First-principles data

| crystal | symmetry | system | method | remark | result |
|---|---|---|---|---|---|
| AgAuSb(110) slab | F-43m | 18.2-Å-thick slab | HSE06 | - | density of states within about 0.2 eV of the Fermi level 0.340 states/eV per atom |
| Br2I2LiMnNa | C2 | - | r2SCAN | - | formation energy -1.4 eV per atom |
| FeHf6Ni | C2/m | neutral H at an interstitial site (H_{i}), 32-atom cell, chemical potentials of the pure elements | MACE-MPA-0 (machine-learned potential) | - | formation energy -0.6 eV |
| STe | C2 | - | evGW0@r²SCAN | - | calculated band gap 1.3 eV |
| Na2SeS | P63mc | - | PBEsol+D3 | - | mean electron effective mass 0.35 electron masses |
| AlLaSi2(11-20) slab | P-3m1 | 6.2-Å-thick slab | r2SCAN | - | work function 3.8 eV |
| La2ScTe6Y3 | C2/m | - | HSE06 | - | formation energy -1.6 eV per atom |
| Al3Co3Ni | R3m | - | PET-OMat-S (machine-learned potential) | - | lowest optical phonon at the zone centre (negative if imaginary) 69.20 cm⁻¹ |
| CdMg2Te4Zn | Amm2 | neutral Te monovacancy (V_{Te}) (next to 1 Cd, 2 Mg and 1 Zn), supercell size: 48 atoms | OFR2 | - | calculated widest gap near the Fermi level 1.635 eV; calculated gap between filled and empty levels 1.635 eV |
| Cs2SnCl2I2 | I4/mmm | (100) surface, 11.1 Å film | HSE06 | - | mean distance to the nearest neighbour 3.068 Å; distance between the film's outermost nuclei 8.929 Å; shortest distance between two atoms 2.575 Å |
| AlCaGaS4 | C2/c | Sn incorporated on the Ga sublattice (Sn_{Ga}), 1 in every 6 substituted | HSE06 | - | calculated widest gap near the Fermi level 1.010 eV; calculated gap between filled and empty levels 0.849 eV; net spin moment of the cell 1 μB; largest spin moment on one atom 0.208 μB |
| double perovskite GeLa2MgO6 | - | - | r2SCAN | - | lattice constant a 5.521 Å; lattice constant c 13.33 Å |
| SrBiBS4 | C2/m | (001) surface, 14.6 Å film | WC | - | ionization potential 5.8 eV |
| B2VW2 | P4/mbm | Ga incorporated on the B sublattice (Ga_{B}), 1 in every 12 substituted | MACE-MPA-0 (machine-learned potential) | - | substitution energy 2.8 eV |
| Ag4Al3(11-20) slab | R-3m | 5.8-Å-thick slab | PBEsol | doubtful | density of states within about 0.2 eV of the Fermi level 0.310 states/eV per atom |
| Hf6NiTe2 | P31m | P incorporated on the Te sublattice (P_{Te}), 1 in every 6 substituted | PBEsol | - | density of states within about 0.4 eV of the Fermi level 0.627 states/eV per atom |
| Ag4BaMg2Zn(11-20) slab | R-3m | 11.5-Å-thick slab | BEEF-vdW | - | work function 3.6 eV |
| FeTaTi2 | P4/mmm | neutral Ta-on-Fe antisite defect (Ta_{Fe}), 32-atom cell, chemical potentials of the pure elements | PBEsol | - | formation energy 2.0 eV |
| SrSiO3 | R-3m | - | PBEsol+D3 | - | calculated band gap 4.4 eV |
| PbCd4Te5 | Imm2 | (100) surface, 4.6 Å film | HSE06 | - | mean distance to the nearest neighbour 2.789 Å; distance between the film's outermost nuclei 3.240 Å; shortest distance between two atoms 2.756 Å |
| Li5NbO5 | C2/c | neutral Nb-on-Li antisite (site 1 of 3), 44-atom cell, from the pure elements | MS1 | doubtful: it includes the strain energy of another functional's geometry | formation energy 3.8 eV |
| Ti3Zn2Ga | P4/mmm | (110) surface, 7.9 Å film | HSE06 | - | work function 4.0 eV |
| Br3LiSn | - | neutral Sn monovacancy (V_{Sn}) in a sheet, supercell size: 20 atoms | HSE03 | - | calculated gap between filled and empty levels 1.651 eV |
| S3Sc6Se2(010) slab | C2/m | 5.5-Å-thick slab | r²SCAN+D3(BJ) | - | work function 3.4 eV |